slab model of the orthorhombic Pbcn ZrO2 (111) surface (free-standing, 5 cation layers), hkl in the 5.0 × 5.6 × 5.2 Å cell setting, O → 2 F substitution at a coverage of 2 per 48 Å² on each surface
functional: one-shot HSE06 on r2SCAN+rVV10 orbitals and geometries
remark: not checked against measurements; the Pbcn crystal isn't quite a minimum; the bare film is only metastable
energy of the exchange reaction between the bare film and HF, evolving H2O, per O replaced by 2 F (negative if exothermic): -2.314 eV
shift in bulk-based ionization potential from the bare-slab value (averaged over both surfaces): 1.45 eV

freestanding nanosheet of polar Pmn2_1-phase HfO2 with (011) faces and 5 cation layers, indexed on a 3.4 × 5.1 × 3.8 Å cell, with 2 × (O replaced by 2 F) on each face per 43 Å² cell, faces named by its polarization as cut
functional: r2SCAN on r2SCAN+rVV10 geometries
remark: not checked against measurements; the film left that phase as it relaxed, and what it became depends on the search; rough, as the bare film leaves this phase
energy of the exchange reaction between the bare film and HF, evolving H2O, per O replaced by 2 F (negative if exothermic): -1.893 eV

vacuum-separated Hf0.5Zr0.5O2 (101) slab containing 8 cation planes and constructed from the non-centrosymmetric orthorhombic structure (space group Pca2_1), polar axis c, Hf and Zr in alternate planes, with 1 × (3 O replaced by 2 N) on each face per 37 Å² cell, faces named by its polarization as cut
functional: r2SCAN on r2SCAN+rVV10 geometries
remark: not checked against measurements; the film left that phase as it relaxed, and what it became depends on the search; the bare film is only metastable
E_sub per 2 N replacing 3 O (bare film reference, NH3 source, H2O by-product, negative if favorable): 4.037 eV